Calculated properties

* Cu (space group Fm-3m), N migration by the interstitial mechanism, under 1 bar of N2, as if the solution stayed dilute and no compound formed: PBEsol + harmonic transition-state theory on rescaled r2SCAN geometries and vibrations (remark: the same calculation in r2SCAN missed its lab check on diffusivities) log10 permeability in atoms/(m·s) at 100 °C -21.8, log10 permeability in atoms/(m·s) at 400 °C -3.7, log10 permeability in atoms/(m·s) at 800 °C 4.8
* Mo (space group Im-3m), F migration by the interstitial mechanism, under 1 bar each of HF and H2, as if the solution stayed dilute and no compound formed: RPBE + harmonic transition-state theory on rescaled r2SCAN geometries and vibrations (remark: not checked against measurements) log10 permeability in atoms/(m·s) at 100 °C -47.7, log10 permeability in atoms/(m·s) at 400 °C -18.6, log10 permeability in atoms/(m·s) at 800 °C -5.1
* Al3Sc (space group Pm-3m), F migration by the interstitial mechanism, under 1 bar of F2, as if the solution stayed dilute and no compound formed: r2SCAN + harmonic transition-state theory (remark: not checked against measurements; beyond the dilute limit, so only a formal value) log10 permeability in atoms/(m·s) at 100 °C 38.5, log10 permeability in atoms/(m·s) at 400 °C 29.7, log10 permeability in atoms/(m·s) at 800 °C 25.6
* Ag (space group Fm3̄m), Oᵢ migration, P_O₂ = 1 bar, hypothetical dilute solution with compound formation suppressed: RPBE + harmonic transition-state theory on rescaled r2SCAN geometries and vibrations (remark: the same calculation in r2SCAN missed its lab check on diffusivities) log10 permeability in atoms/(m·s) at 100 °C 5.7, log10 permeability in atoms/(m·s) at 400 °C 11.2, log10 permeability in atoms/(m·s) at 800 °C 13.9